Computed values

- Ga2CdPdNa (space group P4/nmm, tetragonal): rev-vdW-DF2 computed band gap 0.00 eV
- CdSnO2 (space group Cm, monoclinic): HSE06@PBE computed band gap 1.20 eV
- SbScSe2Te, sheet: HSE computed band gap 1.06 eV
- HgCdBr4 (space group P-4m2, tetragonal), (001) plane strained biaxially by +1%: HSE computed band gap 2.62 eV